Computed values

At the PBEsol level, Si: silicon with 3 O and 1 H added, in charge state +1, structure c07d44 shows an energy from the start of 0.09 eV.